Calculated properties

We ran transition-state theory on RPBE with PBEsol's prefactor on a single Cr atom adsorbed at the B step edge (triangular microfacet) of Pt(111) (remark: the same calculation in r2SCAN+rVV10 missed its lab check on barriers; only a scale, as the barrier is under 3 kT) and found that its rate per path of hopping on the terrace (400 °C) is 1.9e+11 s⁻¹.
When a single Rh adatom at a square-microfacet (A-type) step on the Os(0001) surface is calculated with transition-state theory on r2SCAN+rVV10 (remark: this method missed its lab check on barriers), the rate per path of hopping on the terrace (25 °C) is 420 s⁻¹, the rate per path of hopping on the terrace (100 °C) is 42000 s⁻¹, the rate per path of hopping on the terrace (250 °C) is 8.1e+06 s⁻¹ and the rate per path of hopping on the terrace (400 °C) is 1.5e+08 s⁻¹.
When a single Mg adatom at a square-microfacet (A-type) step on the Au(111) surface is calculated with transition-state theory on r2SCAN+rVV10 (remark: this method missed its lab check on barriers; the adatom is metastable, as it's lower once it enters or rearranges the surface; only a scale, as the barrier is under 3 kT), the rate per path of hopping on the terrace (25 °C) is 1.4e+11 s⁻¹, the rate per path of hopping on the terrace (100 °C) is 2.4e+11 s⁻¹, the rate per path of hopping on the terrace (250 °C) is 4.5e+11 s⁻¹ and the rate per path of hopping on the terrace (400 °C) is 6.3e+11 s⁻¹.